DFT results

| compound | symmetry | theory | magnetic moment [μB/atom] |
|---|---|---|---|
| monoclinic ordered Na0.5Li0.5MnO2 | No. 12 | r2SCAN+rVV10 | 0.00 |
| trigonal KLa2Pt3As3 | No. 156 | r2SCAN | 0.00 |
| rhombohedral NiRuF6 | No. 148 | r2SCAN+rVV10 | 0.00 |
| monoclinic RbReF5 | No. 12 | r2SCAN | 0.00 |